Simulation summary

compound	system	method	remark	result
SiO2(101) surface (α-cristobalite) bearing 4.9 OH/nm² as single silanols	reaction O-H* + Si(nPr)(OMe)3 → O-Si(OMe)3* + C3H8 (first ligand exchange), 1.63 nm² slab cell	RPBE//r²SCAN+rVV10	r2SCAN+rVV10 missed its lab check on barriers; a higher saddle may lie on the way	activation barrier (from the adsorbed state) 2.06 eV; transition-state energy (relative to the separated reactants) 2.06 eV; reverse barrier (from the adsorbed products) 2.89 eV
am-InGaZnO4	Ga atom (bonded to 4 O at 1.83 to 1.92 Å), pristine structure from quench run 2	LAK on r²SCAN geometries	such values missed their lab check; a learned potential made the glass	quadrupole coupling C_Q of ⁷¹Ga 28.5 MHz